Computed values

Calculations on Ba2AuN (space group R-3m) with r²SCAN+rVV10 and r²SCAN yield an αe of 0.577, a polaron binding energy for electrons of 20 meV, a polaronic electron mass of 0.27 m₀ and an average LO phonon energy of 34 meV.
Calculations on BaCaMgAsP (space group Cmc2_1) with r²SCAN+rVV10 and r²SCAN yield an αe of 0.989, a polaron binding energy for electrons of 28 meV, a polaronic electron mass of 0.44 m₀, a Frohlich coupling strength for holes of 1.07, a polaron binding energy Ep (holes) of 31 meV and a polaron effective mass mp* (holes) of 0.55 m₀.